Calculated properties

Nb diffusion within the Σ5 symmetric tilt grain boundary with (210) boundary plane and [001] tilt axis in fcc Rh
functional: RPBE
remark: the same calculation in r2SCAN missed its lab check
relative energy of substitutional Nb, referenced to the most stable Nb state there: 0.00 eV
E(Nb_Rh + V_Rh pair) − E(most stable Nb state there): 0.89 eV
energy of the Nb interstitial/interstitialcy relative to the lowest-energy Nb configuration there: 0.95 eV

Nb diffusion within the Σ5 symmetric tilt grain boundary with (210) boundary plane and [001] tilt axis in fcc Ir
functional: RPBE
remark: the same calculation in r2SCAN missed its lab check
relative energy of substitutional Nb, referenced to the most stable Nb state there: 0.00 eV
E(Nb_Ir + V_Ir pair) − E(most stable Nb state there): 1.03 eV
energy of the Nb interstitial/interstitialcy relative to the lowest-energy Nb configuration there: 1.49 eV